First-principles data

* ordered Sn0.2Si0.8C (R3m): PW91 hole effective mass (harmonic mean over directions) 0.606 m_0
* TiRuO3 (R3c), 7.5 GPa: GGA-PBEsol (remark: doubtful: the gap is so narrow that the bands may be inverted) hole effective mass (harmonic mean over directions) 0.494 m_0
* HfSnO4 (Pmma), (100) plane strained biaxially by -4.5%: GGA-PBEsol hole effective mass (harmonic mean over directions) 3.427 m_0, E(ε) − E(0) 59.73 meV atom⁻¹, half-trace of the in-plane stress tensor (compression negative) -10.98 GPa
* ordered PbHf0.5Zr0.5O3 (P4/mmm): GGA-PBE (remark: doubtful) hole effective mass (harmonic mean over directions) 1.651 m_0
* Ge4SSeTe2 (Pm): GGA-PBE (remark: doubtful: the gap is so narrow that the bands may be inverted) hole effective mass (harmonic mean over directions) 0.195 m_0
* AgBiNF (P3m1): optB88-vdW hole effective mass (harmonic mean over directions) 1.073 m_0
* ordered Ge0.3Si0.7 (Cm), (100) plane strained biaxially by -2%: GGA-PBE hole effective mass (harmonic mean over directions) 0.182 m_0, E(ε) − E(0) 10.16 meV atom⁻¹, half-trace of the in-plane stress tensor (compression negative) -3.874 GPa
* Li2H2OS (Pm): GGA-PBE (remark: doubtful) hole effective mass (harmonic mean over directions) 0.760 m_0
* InAlS3 (C2/m): optB88-vdW hole effective mass (harmonic mean over directions) 0.372 m_0
* ordered MoS0.5Se1.5 (P-6m2), (0001) plane strained biaxially by -1%: GGA-PBEsol hole effective mass (harmonic mean over directions) 1.216 m_0
* ordered Mg0.25Zn0.75S0.5Se0.5 (P3m1), +3% axial strain in the [1-100] direction: optB88-vdW hole effective mass (harmonic mean over directions) 0.443 m_0
* ordered Cd0.5Zn0.5Te (P-4m2), -0.8% axial strain in the [001] direction: MS2 hole effective mass (harmonic mean over directions) 0.205 m_0, E(ε) − E(0) 0.217 meV atom⁻¹, stress along the uniaxial loading direction (positive for tension) -0.259 GPa
* SnHfO3 (R-3), -4.5% equibiaxial strain in (0001), other strain components zero: rev-vdW-DF2 hole effective mass (harmonic mean over directions) 0.471 m_0, E(ε) − E(0) 51.40 meV atom⁻¹, half-trace of the in-plane stress tensor (compression negative) -11.18 GPa
* Au8O3S (P-42m), (001) plane strained biaxially by -1.6%: PW91 hole effective mass (harmonic mean over directions) 0.264 m_0
* ordered W0.5Mo0.5SSe (P-6m2): GGA-PBE hole effective mass (harmonic mean over directions) 0.755 m_0
* Pb2LaTaO6 (C2/m): revPBE hole effective mass (harmonic mean over directions) 0.919 m_0
* RbVCrO6 (Imma), 6 GPa: LDA hole effective mass (harmonic mean over directions) 0.833 m_0
* HfWO5 (Pmn21), +2% biaxial strain in the (010) plane: GGA-PBE hole effective mass (harmonic mean over directions) 3.334 m_0, E(ε) − E(0) 12.13 meV atom⁻¹, half-trace of the in-plane stress tensor (compression negative) 6.445 GPa
* Sc2Y3GaN6 (P4mm): GGA-PBE (remark: doubtful: the gap is so narrow that the bands may be inverted) hole effective mass (harmonic mean over directions) 0.360 m_0
* ScInGa2O6 (Cm), (001) plane strained biaxially by +1%: GGA-PBE (remark: doubtful) hole effective mass (harmonic mean over directions) 5.138 m_0
* Li2PbMgAsPO8 (P3): mBJ (remark: doubtful) hole effective mass (harmonic mean over directions) 4.359 m_0
* Mg2LaTaO6 (R-3), (0001) plane strained biaxially by +2%: GGA-PBEsol (remark: doubtful) hole effective mass (harmonic mean over directions) 1.341 m_0
* SrSe (Fm-3m), [001]–[110] shear strain: +1.2%: GGA-PBEsol hole effective mass (harmonic mean over directions) 0.394 m_0
* InAlO3 (R-3c): PW91 hole effective mass (harmonic mean over directions) 6.132 m_0
* monoclinic In2Ge2O7, +3.6% equibiaxial strain in (010), other strain components zero: PBE+D3 hole effective mass (harmonic mean over directions) 0.932 m_0
* TiSi2O6 (C2), +0.5% biaxial strain in the (100) plane: GGA-PBEsol hole effective mass (harmonic mean over directions) 2.681 m_0, E(ε) − E(0) -0.062 meV atom⁻¹, half-trace of the in-plane stress tensor (compression negative) 0.202 GPa
* ordered Zr0.5Ti0.5O2 (Cm), uniaxially strained by +1.6% along [010], zero transverse strain: LDA (remark: doubtful) hole effective mass (harmonic mean over directions) 5.774 m_0
* CSiO4 (Imm2): GGA-PBEsol (remark: doubtful) hole effective mass (harmonic mean over directions) 1.548 m_0
* ordered Sc0.6Al0.4N (C2/m), (100) plane strained biaxially by +3%: r²SCAN hole effective mass (harmonic mean over directions) 0.457 m_0, half-trace of the in-plane stress tensor (compression negative) 13.06 GPa
* rock-salt LiCl (Fm-3m), (110) plane strained biaxially by +3%: PBE+D4 (remark: doubtful) hole effective mass (harmonic mean over directions) 1.158 m_0
* ordered Ga0.6Al0.4P (Imm2): GGA-PBE hole effective mass (harmonic mean over directions) 0.270 m_0
* 4H-ZnS (P63mc), +1.5% equibiaxial strain in (0001), other strain components zero: r²SCAN hole effective mass (harmonic mean over directions) 0.436 m_0 [measured: unstrained ZnS (phase not stated): hole mass = 0.57 m_e (average weighted mass)]